DFT results

r2SCAN with HSE06's shift gives glassy SiO₂-Y₂O₃-B₂O₃ (molar ratio 86.4:9.7:4) (remark: a learned potential made the glass) a calculated Tauc gap of 6.647 eV and a refractive index at 633 nm of 1.556.
r2SCAN with HSE06's shift gives glassy Ta₂O₅-Ga₂O₃-HfO₂ (molar ratio 64.9:15.3:19.8) (remark: a learned potential made the glass) a calculated Tauc gap of 4.740 eV and a refractive index at 633 nm of 2.042.
r2SCAN with HSE06's shift gives amorphous Bi13Al8Te79 oxide (remark: a learned potential made the glass) a calculated Tauc gap of 3.780 eV and a refractive index at 633 nm of 2.187.
r2SCAN with HSE06's shift predicts that glassy Ge₃₆Se₂₅As₂₀Te₁₉ (remark: a learned potential made the glass; this method failed a lab check: Tauc gap, between like materials) has a calculated Tauc gap of 0.644 eV.
r2SCAN with HSE06's shift gives amorphous Ge44In11Se27Te18 (remark: a learned potential made the glass; this method failed a lab check: Tauc gap, between like materials) a calculated Tauc gap of 0.393 eV.
r2SCAN with HSE06's shift gives amorphous Hf64Ba36 oxide (remark: a learned potential made the glass) a calculated Tauc gap of 5.331 eV and a refractive index at 633 nm of 1.973.
r2SCAN with HSE06's shift predicts that glassy S₅₃Ge₄₇ (remark: a learned potential made the glass; this method failed a lab check: Tauc gap, between like materials) has a calculated Tauc gap of 1.126 eV.
r2SCAN with HSE06's shift predicts that glassy Te₄₄As₂₉Ge₂₇ (remark: a learned potential made the glass; this method failed a lab check: Tauc gap, between like materials) has a calculated Tauc gap of 0.602 eV.
r2SCAN with HSE06's shift gives amorphous La81Si19 oxide (remark: a learned potential made the glass) a calculated Tauc gap of 5.230 eV and a refractive index at 633 nm of 1.998.
r2SCAN with HSE06's shift gives glassy Sb₄₅S₃₁Ge₁₈Se₆ (remark: a learned potential made the glass; this method failed a lab check: Tauc gap, between like materials) a calculated Tauc gap of 0.649 eV.
r2SCAN with HSE06's shift gives amorphous Sb29Ge21S50 (remark: a learned potential made the glass; this method failed a lab check: Tauc gap, between like materials) a calculated Tauc gap of 1.190 eV.
r2SCAN with HSE06's shift predicts that glassy HfO₂-MgO (molar ratio 67:33) (remark: a learned potential made the glass) has a calculated Tauc gap of 5.495 eV and a refractive index at 633 nm of 1.991.
r2SCAN with HSE06's shift gives glassy La₂O₃-TiO₂-ZrO₂ (molar ratio 49.3:31.3:19.4) (remark: a learned potential made the glass) a calculated Tauc gap of 4.744 eV and a refractive index at 633 nm of 2.121.
r2SCAN with HSE06's shift predicts that glassy SnO₂-WO₃-Al₂O₃ (molar ratio 69.6:21.7:8.7) (remark: a learned potential made the glass) has a calculated Tauc gap of 3.411 eV and a refractive index at 633 nm of 1.977.
r2SCAN with HSE06's shift predicts that glassy HfO₂-Al₂O₃-SiO₂ (molar ratio 56.8:23.5:19.8) (remark: a learned potential made the glass) has a calculated Tauc gap of 5.738 eV and a refractive index at 633 nm of 1.878.
r2SCAN with HSE06's shift predicts that glassy Al₂O₃-Y₂O₃-HfO₂ (molar ratio 41.1:20.2:38.7) (remark: a learned potential made the glass) has a calculated Tauc gap of 5.833 eV and a refractive index at 633 nm of 1.872.
r2SCAN with HSE06's shift predicts that glassy La₂O₃-HfO₂-Ta₂O₅ (molar ratio 26.7:51.9:21.5) (remark: a learned potential made the glass) has a calculated Tauc gap of 5.243 eV and a refractive index at 633 nm of 2.055.
r2SCAN with HSE06's shift gives amorphous Zr44Y28Hf15Si13 oxide (remark: a learned potential made the glass) a calculated Tauc gap of 5.482 eV and a refractive index at 633 nm of 2.025.
r2SCAN with HSE06's shift gives glassy SiO₂-MgO-Y₂O₃-B₂O₃ (molar ratio 60.2:26.1:10.8:2.8) (remark: a learned potential made the glass) a calculated Tauc gap of 6.397 eV and a refractive index at 633 nm of 1.657.
r2SCAN with HSE06's shift predicts that amorphous Ge45Sb16Te39 (remark: a learned potential made the glass; this method failed a lab check: Tauc gap, between like materials) has a calculated Tauc gap of 0.321 eV.
r2SCAN with HSE06's shift predicts that glassy Al₂O₃-GeO₂-B₂O₃ (molar ratio 45.5:50.7:3.7) (remark: a learned potential made the glass) has a calculated Tauc gap of 4.780 eV and a refractive index at 633 nm of 1.710.
r2SCAN with HSE06's shift predicts that glassy SiO₂-ZrO₂-ZnO (molar ratio 66:23:11) (remark: a learned potential made the glass) has a calculated Tauc gap of 5.919 eV and a refractive index at 633 nm of 1.656.
r2SCAN with HSE06's shift gives amorphous Ta57Nb25Ti18 oxide (remark: a learned potential made the glass) a calculated Tauc gap of 4.289 eV and a refractive index at 633 nm of 2.172.
r2SCAN with HSE06's shift predicts that glassy HfO₂-TiO₂-La₂O₃ (molar ratio 64.2:28.9:7) (remark: a learned potential made the glass) has a calculated Tauc gap of 4.429 eV and a refractive index at 633 nm of 2.144.